Calculated properties

* Cu2CdSiSe4 (Pmn21): HSE06 with spin-orbit coupling difference between the direct and fundamental band gaps (HSE06+SOC) 0.00 eV, spin–orbit lowering of the HSE06 gap E_g 0.05 eV